Computed values

Crystal; Symmetry; System; Method; Calculated band gap [eV]
CoLiNaS₂; Cm; -; evGW@r2SCAN; 3.57
Sn₂P₃O₁₀; Cm; -; DFT (LDA); 0.00
BaCdZn2; R3m; -; vdW-DF-cx; 0.00
UNa₂F₈; I4/mmm; +3.6% (001) biaxial strain, out-of-plane dimension fixed; DFT-HSE06; 4.88